First-principles data

Compound; Symmetry; System; Theory; Result
HfHgSe2; P3m1; on the lattice of HfHgS2; DFT-PBEsol; D(E) averaged from about 0.2 eV below to about 0.2 eV above E_F 0.119 states/eV per atom
Mo1 S3 Se1 Ta1; P3m1, No. 156; -; r2SCAN+D3(BJ); D(E) averaged from about 0.2 eV below to about 0.2 eV above E_F 0.404 states/eV per atom
Ba1 Si3 Zn1; I4mm, No. 107; -; DFT-r2SCAN; "D(E) averaged from about 0.2 eV below to about 0.2 eV above E_F 0.296 states/eV per atom; Drude ħω_p (rms average over x, y and z) 5.967 eV; intraband plasma energy for polarisation parallel to the basal plane 7.124 eV; product of resistivity and electron mean free path, averaged over directions 14.07 10⁻¹⁶ Ω m²; (ρλ)_ab 10.30 10⁻¹⁶ Ω m²"
Al5 Ta1 Ti4; P4/mmm, No. 123; -; DFT-PBEsol; "D(E) averaged from about 0.2 eV below to about 0.2 eV above E_F 0.804 states/eV per atom; Hill shear modulus 73.41 GPa; E_Hill 185.2 GPa; elastic tensor component C11 242.3 GPa; elastic tensor component C12 54.76 GPa; elastic tensor component C13 96.25 GPa"
VRuO4; Cmmm; on the lattice of TaRuO4; mBEEF; "D(E) averaged from about 0.2 eV below to about 0.2 eV above E_F 0.584 states/eV per atom; degree of spin polarisation around E_F -49.39 %; maximum spin magnetic moment on a single atom 1.461 Bohr magnetons"
Re1 S3 Se1 V1; P3m1, No. 156; -; vdW-DF-cx; D(E) averaged from about 0.2 eV below to about 0.2 eV above E_F 0.896 states/eV per atom
Pt2 Ru4 Ta1 W1; C2/m, No. 12; -; DFT-r2SCAN; D(E) averaged from about 0.2 eV below to about 0.2 eV above E_F 0.663 states/eV per atom
Hf3 S4 Te2; C2/m, No. 12; (100) biaxial strain, ε_∥ = +2%, ε_⊥ = 0; rVV10; "D(E) averaged from about 0.2 eV below to about 0.2 eV above E_F 0.135 states/eV per atom; E(ε) − E(0) 4.785 meV/atom; average in-plane stress (σ_xx + σ_yy)/2 (tensile > 0) 1.435 GPa"